DFT results

When defect chalcopyrite ZnGa2Te4 is calculated with Boltzmann equation in r2SCAN+rVV10, the max/min LTC anisotropy at 300 K (DFT-r2SCAN + BTE) is 1.11, the smallest principal value of the lattice thermal conductivity tensor at 300 K from the Boltzmann transport equation with r²SCAN is 5.39 W/mK, the mean phonon Γ/ω (r2SCAN+vdW, 300 K) is 0.8 % and the isotropic average of the lattice thermal conductivity tensor at 300 K (Boltzmann transport, r2SCAN meta-GGA) is 5.58 W/mK.